Calculated properties

SevenNet-0 (machine-learned potential) run on orthorhombic ScTaCo2Bi2 (space group Pmn2_1, orthorhombic) finished: shear modulus (Hill average) = 32.39 GPa, Young's modulus (Hill average) = 88.86 GPa, Poisson's ratio (Hill average) = 0.372, longitudinal speed of sound in a polycrystal = 3.837 km/s, transverse speed of sound in a polycrystal = 1.733 km/s, elastic Debye temperature = 216.0 K
MACE-MPA-0 (machine-learned potential) run on monoclinic Hf2MoO6 (space group C2/m, monoclinic) finished: shear modulus (Hill average) = 89.10 GPa, Young's modulus (Hill average) = 233.3 GPa, Poisson's ratio (Hill average) = 0.309
HSE06 run on orthorhombic K2TlCl3 (space group Immm, orthorhombic) finished: shear modulus (Hill average) = 8.70 GPa, Young's modulus (Hill average) = 22.43 GPa, Poisson's ratio (Hill average) = 0.289, longitudinal speed of sound in a polycrystal = 2.989 km/s, transverse speed of sound in a polycrystal = 1.629 km/s, elastic Debye temperature = 169.0 K
SevenNet-l3i5 (machine-learned potential) run on hexagonal La2NiCuGe2 (space group P-6m2, hexagonal) finished: shear modulus (Hill average) = 26.57 GPa, Young's modulus (Hill average) = 71.80 GPa, elastic constant C11 = 128.1 GPa, elastic constant C12 = 79.13 GPa, elastic constant C13 = 61.04 GPa, elastic constant C33 = 88.12 GPa
PBEsol run on trigonal SrInGeH (space group P3m1, trigonal) finished: shear modulus (Hill average) = 33.40 GPa, Young's modulus (Hill average) = 80.64 GPa, elastic constant C11 = 118.5 GPa, elastic constant C12 = 35.35 GPa, elastic constant C13 = 21.88 GPa, elastic constant C33 = 53.45 GPa
PET-OMat-S (machine-learned potential) run on triclinic La4BiSbAsTe (space group P-1, triclinic) finished: shear modulus (Hill average) = 28.58 GPa, Young's modulus (Hill average) = 72.84 GPa, highest zone-centre vibration of the computed cell = 143.9 cm⁻¹, energy of mixing from La4BiAs2Te and La4BiSb2Te in the P-1 structure = -4.360 meV/atom, Poisson's ratio (Hill average) = 0.274, longitudinal speed of sound in a polycrystal = 3.712 km/s
SevenNet-l3i5 (machine-learned potential) run on LaFeAl4 (space group Pmma) finished: shear modulus (Hill average) = 38.93 GPa, Young's modulus (Hill average) = 101.5 GPa, Poisson's ratio (Hill average) = 0.304, longitudinal speed of sound in a polycrystal = 5.472 km/s, transverse speed of sound in a polycrystal = 2.905 km/s, elastic Debye temperature = 367.7 K
PBEsol run on MgCd2HgSe4 (space group I-42m) finished: shear modulus (Hill average) = 14.90 GPa, Young's modulus (Hill average) = 40.70 GPa, elastic constant C11 = 61.22 GPa, elastic constant C12 = 44.52 GPa
PET-MAD-S 1.6+D3(BJ) (machine-learned potential) run on YCuSTe (space group P21/c) finished: shear modulus (Hill average) = 27.01 GPa, Young's modulus (Hill average) = 71.95 GPa, Poisson's ratio (Hill average) = 0.332, longitudinal speed of sound in a polycrystal = 4.193 km/s, transverse speed of sound in a polycrystal = 2.103 km/s, elastic Debye temperature = 253.7 K
SevenNet-l3i5 (machine-learned potential) run on tetragonal Fe3Pt4Cu (space group P4/mmm, tetragonal) finished: shear modulus (Hill average) = 49.86 GPa, Young's modulus (Hill average) = 139.0 GPa, elastic constant C11 = 324.5 GPa, elastic constant C12 = 136.1 GPa, elastic constant C13 = 185.5 GPa, elastic constant C33 = 309.5 GPa
MACE-MPA-0 (machine-learned potential) run on monoclinic ordered InTa0.5Nb0.5O4 (space group C2, monoclinic) finished: shear modulus (Hill average) = 61.35 GPa, Young's modulus (Hill average) = 162.4 GPa, highest zone-centre vibration of the computed cell = 800.5 cm⁻¹, energy of mixing from InTaO4 and InNbO4 in the C2 structure = 1.880 meV/atom, Poisson's ratio (Hill average) = 0.324, longitudinal speed of sound in a polycrystal = 5.827 km/s
PET-OMAD-S (machine-learned potential) run on orthorhombic SrMg2Rh (space group Cmcm, orthorhombic) finished: shear modulus (Hill average) = 24.25 GPa, Young's modulus (Hill average) = 60.77 GPa, Poisson's ratio (Hill average) = 0.253, longitudinal speed of sound in a polycrystal = 4.188 km/s, transverse speed of sound in a polycrystal = 2.408 km/s, elastic Debye temperature = 277.0 K